Simulation summary

## In-Ga-Zn oxide (amorphous, 2:3:1 metal atomic ratio), O atom (bonded to 2 In and 2 Ga at 1.87 to 2.23 Å), quenched structure 6, no defects
r2SCAN meta-GGA results
remark: such values missed their lab check; a learned potential made the glass
¹⁷O C_Q: 1.23 MHz
quadrupolar asymmetry: 0.89